Simulation summary

compound; case; method; remark; result
amorphous In-Ga-Zn-O (In:Ga:Zn = 1:3:6); "Zn atom (neighbours O at 1.95, 1.96 and 2.20 Å; nearest metal Zn at 2.72 Å; 1.81 Å from the defect) with the most spin in its sphere at an O vacancy (charge +1; the missing O was bonded to 1 Ga and 3 Zn; nearest metals Zn at 1.8 Å, Zn at 2.1 Å, Zn at 2.3 Å, Ga at 2.7 Å and Zn at 2.9 Å)"; HSE06 on r²SCAN geometries; "not checked against measurements; a learned potential made the glass; the isotropic part lacks core polarization; this form is never the stable one in HSE06"; "a_iso(⁶⁷Zn) 373 MHz; smallest-magnitude principal component of the zinc-67 hyperfine interaction 361 MHz; ⁶⁷Zn hyperfine tensor eigenvalue of second-largest magnitude 364 MHz; ⁶⁷Zn hyperfine tensor eigenvalue of greatest magnitude 396 MHz"
amorphous phase of InGaZnO4 (3 K/ps quench); "Zn atom (neighbours O at 1.92, 1.94, 2.01 and 2.07 Å; H at 1.83 Å; nearest metal Zn at 2.90 Å; 1.83 Å from the defect) at interstitial H (charge 0; as H on metal; nearest metals Zn at 1.8 Å, Ga at 2.2 Å, Zn at 2.4 Å, Zn at 2.6 Å and Ga at 2.7 Å)"; r²SCAN; "a learned potential made the glass; the isotropic part lacks core polarization; this form is never the stable one in HSE06"; "a_iso(⁶⁷Zn) -47.0 MHz; smallest-magnitude principal component of the zinc-67 hyperfine interaction -32.3 MHz; ⁶⁷Zn hyperfine tensor eigenvalue of second-largest magnitude -48.7 MHz; ⁶⁷Zn hyperfine tensor eigenvalue of greatest magnitude -59.9 MHz"
amorphous In-Ga-Zn-O (In:Ga:Zn = 2:1:2); metal with the most spin at an O vacancy (charge +1); r²SCAN; "not checked against measurements; a learned potential made the glass; the isotropic part lacks core polarization; such forms are almost never the stable ones; most sites may ionize in a larger cell"; "isotropic ⁶⁷Zn hyperfine coupling (mean over 5 sites where that is Zn) 322 MHz; isotropic ⁶⁷Zn hyperfine coupling (lowest of 5 sites where that is Zn) 226 MHz; isotropic ⁶⁷Zn hyperfine coupling (highest of 5 sites where that is Zn) 408 MHz; scatter (1σ) of the isotropic ⁶⁷Zn hyperfine coupling (over 5 sites where that is Zn) 74 MHz"
amorphous Ga-Zn-O with Ga:Zn = 1:5; "Zn atom (neighbours O at 1.97, 1.98, 1.99 and 2.00 Å; nearest metal Zn at 2.74 Å; 4.61 Å from the defect) at an O vacancy (charge +1; the missing O was bonded to 1 Ga and 2 Zn; nearest metals Ga at 1.8 Å, Zn at 1.9 Å, Zn at 2.0 Å, Zn at 3.2 Å and Ga at 3.2 Å)"; r²SCAN; "not checked against measurements; a learned potential made the glass; the isotropic part lacks core polarization; this form is never the stable one in HSE06"; "a_iso(⁶⁷Zn) 10.9 MHz; smallest-magnitude principal component of the zinc-67 hyperfine interaction 9.8 MHz; ⁶⁷Zn hyperfine tensor eigenvalue of second-largest magnitude 10.0 MHz; ⁶⁷Zn hyperfine tensor eigenvalue of greatest magnitude 12.8 MHz"